At the LAK + Landauer transport level, Ni at the Σ = 9 (114)[1-10] symmetric tilt grain boundary in bcc Mo (taking the place of molybdenum atoms, 2.37 solute atoms per square nanometre) (remark: the same calculation in r2SCAN missed its lab check on pure metals' clean boundaries; may not be converged) shows a specific resistance added to the clean boundary's of -0.026 fΩ m², a specific resistance of 0.930 fΩ m², a mean electron reflection probability of 52.4 % and a Landauer conductance per area of 0.5637 ×10¹⁵ S/m².
According to LDA + Landauer transport, ruthenium at the (001) twist boundary (Σ5) of fcc copper (taking the place of copper atoms, 1.56 solute atoms per square nanometre) (remark: the same calculation in r2SCAN missed its lab check on pure metals' clean boundaries; what a magnetic solute adds depends strongly on the functional; the functionals differ on the solute's moment; may not be converged; its magnetic state is unsure) has a specific resistance added to the clean boundary's of 0.183 fΩ m², a specific resistance of 0.343 fΩ m², a mean electron reflection probability of 27.6 % and a Landauer conductance per area of 0.8042 ×10¹⁵ S/m².
At the PBEsol + Landauer transport level, the Co-decorated (20-21)[1-210] symmetric tilt grain boundary in hcp Ru (taking the place of ruthenium atoms, 4.18 solute atoms per square nanometre) (remark: the same calculation in r2SCAN missed its lab check on pure metals' clean boundaries; what a magnetic solute adds depends strongly on the functional; the functionals differ on the solute's moment; may not be converged; its magnetic state is unsure) shows a specific resistance added to the clean boundary's of 0.093 fΩ m², a specific resistance of 0.565 fΩ m², a mean electron reflection probability of 45.8 % and a Landauer conductance per area of 0.8106 ×10¹⁵ S/m².